First-principles data

1. Ge2BiSbSe5 (Cm): WC (remark: doubtful: it includes the strain energy of another functional's geometry) energy of mixing from Ge2Sb2Se5 and Ge2Bi2Se5 in the Cm structure 2.013 meV/atom